Computed values

compound & case & method & remark & shortest N-Si bond distance [Å] & maximum bond distance r_max(N–Si) [Å] & d(N–Ge_ads) [Å] \\
\hline
bare (0001) face of beta-Si3N4 & surface N atom (bonded to 2 Si, and to Ge of the adsorbate; 0.3 Å below the adsorbate-free surface's top heavy atom) beside reacted GeH4 (split into GeH3 (on N and Si) and H (on Si)), coverage = 0.67/nm2 & r2SCAN+rVV10 & the surface is metastable, as it has a lower form; other products may be lower & 1.74 & 1.75 & 1.81 \\